Compound, Space group, Case, Method, Result
LiPrGe, P-62m, free carriers (electrons), HSE06, Seebeck coefficient α for a doping density of 1e+18/cm³ at 600 K -40 μV K⁻¹; Seebeck coefficient α for a doping density of 1e+19/cm³ at 600 K -54 μV K⁻¹; Seebeck coefficient α for a doping density of 1e+20/cm³ at 600 K -76 μV K⁻¹; Seebeck coefficient α for a doping density of 1e+21/cm³ at 600 K -20 μV K⁻¹
AgAlCr4S8, F-43m, at 300 K, r2SCAN, phonon frequency at which cumulative κ_lat reaches 50% of the total 40 cm^-1; phonon frequency at which cumulative κ_lat reaches 90% of the total 168 cm^-1
Sr2GdRuO6, P21/c, -, r2SCAN, net spin moment 0.00 μB/atom
ordered Cd0.8Zn0.2Se, R3m, -, r²SCAN+rVV10 and r²SCAN, wavenumber of the most intense Raman band 131 cm^-1; area fraction of the most intense Raman line in per cent 24; Raman efficiency of the strongest peak 55 ×10⁻⁹ per cm per sr; combined scattering efficiency of all Raman-active modes 230 ×10⁻⁹ per cm per sr; mean optical dielectric constant 6.55